Computed values

formula  space group  system  method  remark  result
ZnMg2Cl6  C2/m, monoclinic  +2% biaxial strain in the (001) plane, other dimensions held  MACE-MPA-0+D3(BJ) (machine-learned potential)  -  total energy per atom referenced to zero strain 5.404 meV/atom; avg. in-plane stress (+ = tension) 1.907 GPa
TaHf2ScO8  I-4, tetragonal  +3% biaxial strain in the (001) plane  PET-OMat-S (machine-learned potential)  -  total energy per atom referenced to zero strain 26.08 meV/atom; avg. in-plane stress (+ = tension) 11.70 GPa
MnBaO3  R3m, rhombohedral  +4.5% biaxial strain in the (0001) plane, other dimensions held  PET-OMat-S (machine-learned potential)  -  total energy per atom referenced to zero strain 36.90 meV/atom; avg. in-plane stress (+ = tension) 8.556 GPa
BN  -  ultrathin sheet, +2.4% biaxial strain in its plane  PET-OMat-S+D3(BJ) (machine-learned potential)  -  total energy per atom referenced to zero strain 32.35 meV/atom; mean in-plane stress (σxx + σyy)/2 (negative in compression) 7.530 N/m
AlIn3P3As  Aem2, orthorhombic  +0.5% uniaxial strain along [010]  SevenNet-0 (machine-learned potential)  -  total energy per atom referenced to zero strain 0.146 meV/atom; uniaxial stress (+ tensile, − compressive) 0.360 GPa
NaOH  R3m, rhombohedral  +0.75% shear strain between [0001] and [11-20]  PBEsol  -  total energy per atom referenced to zero strain 0.039 meV/atom; σ_shear 0.183 GPa
cubic CdCsCl3  Pm-3m, cubic  +3% biaxial strain in the (001) plane, other dimensions held  r2SCAN+D3(BJ)  -  total energy per atom referenced to zero strain 11.54 meV/atom; avg. in-plane stress (+ = tension) 2.237 GPa
VSe2  -  sheet, +1% uniaxial strain along a shortest lattice vector  PET-OMat-S (machine-learned potential)  not the ground state  total energy per atom referenced to zero strain 0.563 meV/atom; uniaxial stress (tension positive) 0.558 N/m
4H-SiC  P63mc  +2% biaxial strain in the (11-20) plane  EDIP (force field)  -  total energy per atom referenced to zero strain 12.45 meV/atom; avg. in-plane stress (+ = tension) 9.397 GPa
Al2Ga3InN6  P3m1, trigonal  -1.5% biaxial strain in the (0001) plane  PET-OMAD-S+D3(BJ) (machine-learned potential)  -  total energy per atom referenced to zero strain 6.474 meV/atom; avg. in-plane stress (+ = tension) -6.143 GPa
Al2Ga3InSb6  Cm, monoclinic  -0.8% uniaxial strain along [010]  PBEsol  -  total energy per atom referenced to zero strain 0.478 meV/atom; uniaxial stress (+ tensile, − compressive) -0.609 GPa
Ti3HfSi4  Pmn2_1, orthorhombic  -1.5% biaxial strain in the (001) plane  LDA  -  total energy per atom referenced to zero strain 7.865 meV/atom; avg. in-plane stress (+ = tension) -5.632 GPa
InAlO3  R3c, rhombohedral  +1.6% biaxial strain in the (0001) plane  PBEsol  -  total energy per atom referenced to zero strain 7.000 meV/atom; avg. in-plane stress (+ = tension) 7.029 GPa
Ga4SeS3  P3m1, trigonal  -2.4% biaxial strain in the (0001) plane  PET-MAD-S 1.6+D3(BJ) (machine-learned potential)  -  total energy per atom referenced to zero strain 12.17 meV/atom; avg. in-plane stress (+ = tension) -3.850 GPa
W7Mo  P-4m2  -1.5% uniaxial strain along [110]  PET-OMat-S (machine-learned potential)  -  total energy per atom referenced to zero strain 3.281 meV/atom; uniaxial stress (+ tensile, − compressive) -4.335 GPa
HfNBr  -  ultrathin sheet, +2% biaxial strain in its plane  PET-OMat-S+D3(BJ) (machine-learned potential)  -  total energy per atom referenced to zero strain 10.76 meV/atom; mean in-plane stress (σxx + σyy)/2 (negative in compression) 3.440 N/m
beta-Ge3N4  -  +0.5% biaxial strain in the (0001) plane  PET-OMAD-S (machine-learned potential)  -  total energy per atom referenced to zero strain 0.773 meV/atom; avg. in-plane stress (+ = tension) 1.988 GPa
Si3Ge2Sn  P3m1, trigonal  +1% biaxial strain in the (0001) plane  PBEsol  -  total energy per atom referenced to zero strain 2.237 meV/atom; avg. in-plane stress (+ = tension) 1.594 GPa
8H-ZnS  P6_3mc, hexagonal  +1.6% biaxial strain in the (0001) plane, other dimensions held  PET-OMAD-S (machine-learned potential)  -  total energy per atom referenced to zero strain 5.409 meV/atom; avg. in-plane stress (+ = tension) 2.723 GPa
GaInO3  Cm, monoclinic  +2% uniaxial strain along [010]  PET-MAD-S 1.6 (machine-learned potential)  -  total energy per atom referenced to zero strain 3.155 meV/atom; uniaxial stress (+ tensile, − compressive) 4.233 GPa
CsCl-type ZrCu  -  +1% biaxial strain in the (111) plane  PET-OMat-S (machine-learned potential)  -  total energy per atom referenced to zero strain 1.825 meV/atom; avg. in-plane stress (+ = tension) 1.706 GPa
Mg4AlNbO8  I-4  +1.12% shear strain between [001] and [100]  MACE-MPA-0+D3(BJ) (machine-learned potential)  -  total energy per atom referenced to zero strain 0.233 meV/atom; σ_shear 0.520 GPa
Cd3SeTe2  Imm2, orthorhombic  +3.6% shear strain between [010] and [100]  PET-MAD-S 1.6+D3(BJ) (machine-learned potential)  -  total energy per atom referenced to zero strain 0.913 meV/atom; σ_shear 0.260 GPa
TiRuIrAl  P4mm  +2% uniaxial strain along [110]  PBE  -  total energy per atom referenced to zero strain 5.171 meV/atom; uniaxial stress (+ tensile, − compressive) 5.854 GPa